Computed values

| crystal | case | theory | remark | result |
|---|---|---|---|---|
| Hf_Ga defect near the interface between amorphous HfO2 and the amorphous InGaZnO4 beneath it | 2.9 Å from interface 1 in a-InGaZnO4, coordinated by 4 O | DFT (r2SCAN) | one site in one model; shallow levels aren't counted | lowest-formation-energy charge state across the whole amorphous InGaZnO4 band gap 1 e |
| Ir(acac)(COD) + BCl3 → Ir(COD)Cl + BCl2OC(CH3)(CHC(CH3)(O)) (gas phase) | acac: acetylacetonate, cod: 1,5-cyclooctadiene | ωB97X-D3(BJ) | - | ΔrS(298 K, 1 bar) 21.2 J/(mol K); ΔZPE_rxn 2.6 kJ/mol |
| Hf0.5Zr0.5O2/SiO2 on a (001)-oriented silicon substrate | O atom (bonded to 1 Si at 1.65 Å, 1 Hf at 2.12 Å and 1 Zr at 2.43 Å; 4.7 Å from the defect's centre; 0.8 Å into the amorphous SiO2 from the SiO2/Hf0.5Zr0.5O2 interface nearest the channel's lower face) at interstitial H (charge +1; 1.2 Å into the amorphous SiO2 from the SiO2/Hf0.5Zr0.5O2 interface nearest the channel's lower face) in a stack | HSE06 ΔSCF | atoms' shifts narrowly missed their lab check; one small model of the interface | O 1s core-level shift (CLS) referenced to the mean binding energy within the a-SiO2 on the channel's upper side in the absence of the defect -0.33 eV |
| w-AlN | complex formed by substitutional Ge on the Al site and substitutional Y on the Al site (GeAl–YAl), charge +1, atom: Ge with 4 N at 1.84 to 1.89 Å, part of the defect | PBEsol ΔSCF on r²SCAN geometries | such values missed their lab check | Ge 2p core-level shift with respect to Ge_Al in the +1 charge state -0.09 eV |
| reaction IrCl(CO)3* → IrCl(CO)2* + CO* on Si-terminated IrSi(011) (axes b < a < c) precovered with 7.6 Cl per nm² | 1.57 nm² surface supercell | rev-vdW-DF2 | the layer rearranges into a higher form than its reference, and a lower one may exist | stretched Ir-C bond length in the TS geometry (bond breaking) 2.54 Å; magnitude of the imaginary frequency at the transition state in the rigid-slab approximation 91 cm^-1; Bader charge on the adsorbate in the transition state (net) -0.85 e; change in forward activation energy on including zero-point energy 0.00 eV |
| diffusive transport of antimony along the Rh(111)/TiN(111) coincidence interface (TiN terminated by Ti) | near-coincidence 16:13 cell, rotated through 13.9°, TiN layer under -0.4% and -0.4% in-plane strain | RPBE | the same calculation in r2SCAN missed its lab check; an idealized interface | total activation energy for diffusion along [-101] 2.84 eV; total activation energy for diffusion along [1-21] 2.84 eV; change in diffusion activation energy from bulk to boundary (direction of lowest activation energy) -0.27 eV; Ea,gb(min) − Ea,bulk + ΔE_seg -0.51 eV |
| amorphous Ga2O3 (a-Ga2O3) | O atom (bonded to 2 Ga; 3.88 Å from the defect) at interstitial H (charge -1; as H on metal; nearest metals Ga at 1.5 Å, Ga at 2.6 Å, Ga at 3.4 Å, Ga at 3.4 Å and Ga at 3.5 Å) | HSE06 on r²SCAN geometries | such values missed their lab check; a learned potential made the glass; usually not the lowest form at this charge | electric quadrupole coupling constant C_Q of the O-17 nucleus -6.81 MHz |
| pristine tungsten (110) substrate | C atom (in CO; bonded to O, and to 3 W of the surface) of reacted COS (split into CO (on W) and S (on W)), areal coverage of 0.88 per square nanometer | PBEsol ΔSCF on r²SCAN+rVV10 geometries | not checked against measurements; other products may be lower | C 1s CLS with the bare substrate's work function added, vs. gaseous COS (C site bonded to O and S) -5.47 eV |
| normal spinel Al2MgO4 | substitutional W on the Al site (WAl) | DFT (r2SCAN) | the spin is unsure | no. of unpaired electrons for defect charge +3 0.0; no. of unpaired electrons for defect charge +2 1; no. of unpaired electrons for defect charge +1 2; no. of unpaired electrons for defect charge 0 3; no. of unpaired electrons for defect charge -1 2; W site-projected magnetic moment inside the PAW augmentation sphere, defect charge +2 0.85 μ_B |
| amorphous HfO2 slab bearing 6.7 OH per square nanometer of surface | band of the skeletal bend at Hf bonded to six O (mixed with the skeletal bend at Hf bonded to Cl and six O; antisymmetric Hf-O stretch of OH bonded to two Hf; one mode per cell) at the reacting site after the step O-H* + O-HfCl3* → (O)2HfCl2* + HCl (earlier: HfCl4 binds at O-H and loses Cl as HCl), 1.2 nm² supercell | r²SCAN+rVV10 | such values missed their lab check in r2SCAN+rVV10; one small patch, and a learned potential made the glass; the product may have lower forms; less sure, as it couples to atoms that were held | harmonic wavenumber 396 cm^-1; harmonic wavenumber ν̃ of the deuterated analogue (D instead of H) 386 cm^-1 |
| amorphous Al2O3 bearing 7.2 OH groups per square nanometer | Mo atom (in a molecule with no bond to the surface; bonded to 12 C) of intact adsorbed Mo(C6H6)2, areal coverage of 0.90 per square nanometer | PBEsol ΔSCF on r²SCAN+rVV10 geometries | its lab check passed, but had no case like this; one small patch, and a learned potential made the glass; the surface is metastable, as it has a lower form; its calibration, in a metal, may not carry over; less sure for a transition metal in a compound | Mo 3d5/2 core ionization energy (relative to the vacuum level of the surface with no adsorbate, calibrated using one experimental peak) 231.99 eV |
| a-In-Zn-O (cation ratio In:Zn = 1:1) | O atom (bonded to 1 In and 3 Zn; 3.58 Å from the defect) at an O vacancy holding one H (charge -1; as H on metal; the missing O was bonded to 1 In and 2 Zn; nearest metals Zn at 1.7 Å, Zn at 1.9 Å, In at 2.1 Å, Zn at 3.3 Å and Zn at 3.5 Å) | LAK on r²SCAN geometries | such values missed their lab check; a learned potential made the glass; it may ionize in a larger cell; metals trap two of the electrons, and in HSE06 such forms are almost never as stable as charge +1 | electric quadrupole coupling constant C_Q of the O-17 nucleus -2.56 MHz |